Simulation summary

beta-mercury tetraborate by r²SCAN => volume 8.2 Å³/atom